Calculations on the reaction SiH2* → SiH* + H* on Ni-terminated δ-Ni2Si(100) (axes b < a < c) with RPBE//rev-vdW-DF2 (remark: not checked against measurements) yield a reaction energy at infinite separation of the adsorbed species of -0.06 eV.
With CCSD(T)//ωB97X-D3(BJ), we obtain for cleavage of the SiF2–Cl bond in gas-phase SiF2Cl (remark: not checked against measurements) a 0 K bond dissociation energy of 2.58 eV.
With HSE06 (partly with r2SCAN force constants) + T-matrix, we obtain for Sb_B in c-BN (zero net charge) (remark: not checked against measurements; from a small supercell, whose images affect the defect strongly) a resonance frequency for phonon scattering of 5.5 THz.
With r2SCAN+rVV10, we obtain for t-Hf0.5Zr0.5O2:Lu (P42/nmc) with 6.25% Lu on the cation sublattice and 1.56% charge-compensating V_O on the O sublattice (epitaxially strained to the (111) plane of the polar phase at -2% biaxial strain, in its own lowest-energy orientation, single Hf15Zr15Lu2O63 SQS) (remark: the tetragonal cell is distorted, and is tetragonal only on average) an effective coordination number of oxygen of 3.4 and a mean bond length around O of 2.146 angstrom.
With transition-state theory on r2SCAN+rVV10, we obtain for the reaction O-[C4H12NSi]* + Hf(NMe2)4 → O-Hf(NMe2)3* + [C4H12NSi]NMe2 (Hf(NMe2)4 = tetrakis(dimethylamido)hafnium) at a full inhibitor layer of bis(dimethylamino)dimethylsilane (bound by SiMe2(NMe2)2 + H* → SiC4H12N* + C2H7N; 1.4 per nm²), less one molecule per cell, on Cu native-oxide surrogate, Cu2O(100) with 5.6 bridging OH per square nanometer (supercell area 1.43 nm², p_gas = 10 Pa) (remark: not checked against measurements; with estimated vibrations) a log10(A / s⁻¹) for the reaction from the adsorbed state at 250 °C of 13.1 and a lg(k/s⁻¹) for the reaction starting from the adsorbed state, 250 °C of -4.6.
With CCSD(T)//PBE0-D3(BJ), we obtain for the gas-phase reaction SiH3(NHEt) → SiH4 + HN=CHMe (remark: not checked against measurements) an enthalpy change of the reaction at 298 K of 127.2 kJ/mol.
With RPBE on rescaled r2SCAN geometries, we obtain for an added carbon atom in amorphous Ta4N5 (avg. over cells, w/o ZPE) (remark: not checked against measurements; the glass itself settled at a site, which makes this unsure; a learned potential made the glass) a solution energy at the most stable site (per atom, from diamond) of 0.19 eV.
With DD-RSH-CAM, we obtain for Co_Si in 3C-SiC in F-43m (remark: this method missed its lab check) a highest stable charge state of 1 e and a lowest thermodynamically stable charge state of -2 e.